CaAlSnN3 (space group R3m) by DFT-r2SCAN -> formation energy per atom -0.81 eV per atom
SrIrIn5 (space group P4/mmm) by DFT-r2SCAN -> formation energy per atom -0.40 eV per atom
Nb2CN (space group R-3m) by r²SCAN+rVV10 -> formation energy per atom -0.98 eV per atom
perovskite ThTaN3 by DFT-r2SCAN -> formation energy per atom -1.49 eV per atom
Cs3Sn2Br9 (space group Pnma) by r²SCAN+rVV10 -> formation energy per atom -1.40 eV per atom
Ni2CoO4 (space group Cmmm) by DFT-r2SCAN -> formation energy per atom -1.15 eV per atom
Hf6Ni16Si7 (space group Fm-3m) by DFT-r2SCAN -> formation energy per atom -0.79 eV per atom
LiAg7 (space group Fm-3m) by DFT-r2SCAN -> formation energy per atom -0.05 eV per atom
AgBi2MgO6 (space group R3) by DFT-r2SCAN -> formation energy per atom -1.18 eV per atom
BaGa2H2 (space group P-3m1) by DFT-r2SCAN -> formation energy per atom -0.56 eV per atom
SrBi2O4 (space group R-3m) by r²SCAN+rVV10 -> formation energy per atom -1.83 eV per atom
CsPdPtSe3 (space group C2/m) by r²SCAN+rVV10 -> formation energy per atom -0.75 eV per atom
LiSr2NF2 (space group Immm) by DFT-r2SCAN -> formation energy per atom -2.39 eV per atom
CdInCl3 (space group Pnma) by r²SCAN+rVV10 -> formation energy per atom -1.27 eV per atom
ThNiSi (space group I41md) by DFT-r2SCAN -> formation energy per atom -0.83 eV per atom
CsNaB2Se6 (space group P1) by r²SCAN+rVV10 -> formation energy per atom -0.60 eV per atom